Computed values

cubic GaAs (111)A with a rhombohedral KNdS2 (0001) overlayer, lattice match 3 by r2SCAN+rVV10 => work of separation (WoS) 0.297 J/m2, d_min (film–substrate) 3.39 Å, interface dipole Δ -1.50 eV
Cc Cu2GeSe3(010) on Fd-3m Si(100), fit 2 by r2SCAN+rVV10 => work of separation (WoS) 1.48 J/m2, d_min (film–substrate) 2.32 Å, interface dipole Δ 0.0880 eV